Computed values

CaCd in Pnma
functional: r²SCAN
density: 4.247 g/cm³
mean distance to the nearest neighbour: 3.133 Å
lattice constant a: 7.657 Å
lattice constant b: 4.914 Å
lattice constant c: 6.338 Å
mean distance from the Cd site to its 2 nearest neighbours: 3.023 Å

Zn4O3Te in I-42m
functional: GGA-PBEsol
density: 6.143 g/cm³
mean distance to the nearest neighbour: 2.076 Å
lattice constant a: 5.055 Å
lattice constant c: 9.247 Å
mean distance from the Te site to its 4 nearest neighbours: 2.522 Å